Simulation summary

DFT (PBEsol) predicts that Ag3Cu3Sn2 [Pm] (+1.5% biaxial strain in the (001) plane) has a density of states within about 0.2 eV of the Fermi level of 0.286 states/eV per atom and a mean in-plane stress, positive in tension of 2.397 GPa. DFT (PBEsol) predicts that rhombohedral Ni4Pd3 [R-3m, rhombohedral] (spin polarisation off) has a lattice constant a of 2.626 Å, a lattice constant c of 43.36 Å, a density of 10.66 g/cm³ and a mean distance to the nearest neighbour of 2.479 Å.